DFT results

BiCd2SbO6 (P21) by the study of doping limits (r2SCAN, against HSE06's band edges) → p-type pinning energy relative to the VBM 1.45 eV, n-type doping limit below the conduction band minimum 0.62 eV
pyrochlore Y2Ti2O7 (Fd-3m) by the study of doping limits (r2SCAN, against HSE06's band edges) → p-type pinning energy relative to the VBM 1.56 eV, n-type doping limit below the conduction band minimum 0.43 eV
ordered Ga0.25Al0.75P (P-43m, no. 215) by the study of doping limits (r2SCAN, against HSE06's band edges) → p-type pinning energy relative to the VBM -0.13 eV, n-type doping limit below the conduction band minimum -0.66 eV
ordered Ta0.5Nb0.5O2 (I41/a, no. 88) by the study of doping limits (r2SCAN, against HSE06's band edges) → p-type pinning energy relative to the VBM 0.91 eV
Cu2InBSe4 (I-42m, no. 121) by the study of doping limits (r2SCAN+rVV10, against HSE06's band edges) → p-type pinning energy relative to the VBM -0.50 eV, n-type doping limit below the conduction band minimum 0.44 eV
Ag2MgSiSe4 (Pc) by the study of doping limits (r2SCAN+rVV10, against HSE06's band edges) → p-type pinning energy relative to the VBM 0.40 eV, n-type doping limit below the conduction band minimum 1.00 eV
AgGeSiP3 (Cc) by the study of doping limits (r2SCAN, against HSE06's band edges) → p-type pinning energy relative to the VBM -0.26 eV, n-type doping limit below the conduction band minimum -0.43 eV, higher of the two doping limits, each measured into the gap from its band edge -0.26 eV
ScInTe3 (R3m) by the study of doping limits (r2SCAN+rVV10, against HSE06's band edges) → p-type pinning energy relative to the VBM -0.27 eV, n-type doping limit below the conduction band minimum 0.26 eV, lesser of the p-type doping limit above EV and the n-type doping limit below EC -0.27 eV
HfGe2O6 (P42/mnm, no. 136) by the study of doping limits (r2SCAN, against HSE06's band edges) → p-type pinning energy relative to the VBM 0.89 eV, n-type doping limit below the conduction band minimum 0.38 eV
Ag2HgSnTe2Se2 (C2, no. 5) by the study of doping limits (r2SCAN+rVV10, against HSE06's band edges) → p-type pinning energy relative to the VBM 0.20 eV, n-type doping limit below the conduction band minimum -0.029 eV
Cu2HgSnS4 (I-42m) by the study of doping limits (r2SCAN+rVV10, against HSE06's band edges) → p-type pinning energy relative to the VBM 0.13 eV, n-type doping limit below the conduction band minimum 0.12 eV
YSc3O6 (Ia-3) by the study of doping limits (r2SCAN, against HSE06's band edges) → p-type pinning energy relative to the VBM 0.72 eV, n-type doping limit below the conduction band minimum -0.32 eV
CdSiP2 (I-42d) by the study of doping limits (r2SCAN, against HSE06's band edges) → p-type pinning energy relative to the VBM -0.07 eV, n-type doping limit below the conduction band minimum -0.091 eV
pyrochlore erbium dititanate by the study of doping limits (r2SCAN, against HSE06's band edges) → p-type pinning energy relative to the VBM 1.58 eV
zinc blende aluminum monophosphide (F-43m, no. 216) by the study of doping limits (r2SCAN, against HSE06's band edges) → p-type pinning energy relative to the VBM -0.06 eV, n-type doping limit below the conduction band minimum -1.05 eV
Be2GeSiN4 (Pc, no. 7) by the study of doping limits (r2SCAN, against HSE06's band edges) → p-type pinning energy relative to the VBM 1.34 eV, n-type doping limit below the conduction band minimum 2.67 eV